Calculations on monoclinic Al3Se2S2 in C2/m, #12 with r²SCAN+rVV10 yield a theoretical density of 3.83 g cm⁻³, an energy relative to competing phases of 158 meV/atom, a cohesive energy Ec of 4.17 eV per atom and a density of states at the Fermi energy of 0.19 per eV per atom.

With PBE0, we obtain for triclinic FeGa8Si7O28 in P1, #1 a theoretical density of 4.24 g cm⁻³ and an energy relative to competing phases of 77 meV/atom.

Calculations on monoclinic Zr2Ni2As3 in C2/m, #12 with DFT-r2SCAN yield a theoretical density of 7.45 g cm⁻³, an energy relative to competing phases of 37 meV/atom, a cohesive energy Ec of 5.07 eV per atom and a density of states at the Fermi energy of 0.45 per eV per atom.

Calculations on rhombohedral Cs2AgAl3F12 in R-3m, #166 with r²SCAN+rVV10 yield a theoretical density of 4.38 g cm⁻³, an energy relative to competing phases of -18 meV/atom and a cohesive energy Ec of 4.95 eV per atom.

With DFT-r2SCAN, we obtain for Sr2Ga3 in Cmcm a theoretical density of 4.58 g cm⁻³, an energy relative to competing phases of 9 meV/atom, a cohesive energy Ec of 2.97 eV per atom and a density of states at the Fermi energy of 0.51 per eV per atom.

With DFT-r2SCAN, we obtain for monoclinic NaBiO2 in C2/c, #15 a theoretical density of 7.07 g cm⁻³, an energy relative to competing phases of -19 meV/atom and a cohesive energy Ec of 3.74 eV per atom.

With DFT-r2SCAN, we obtain for Ca4SiN4 in P21/c a theoretical density of 3.04 g cm⁻³, an energy relative to competing phases of -8 meV/atom and a cohesive energy Ec of 4.83 eV per atom.

With r²SCAN+rVV10, we obtain for orthorhombic Mg4Te3Se in Pmn21, #31 a theoretical density of 3.69 g cm⁻³, an energy relative to competing phases of 11 meV/atom and a cohesive energy Ec of 3.31 eV per atom.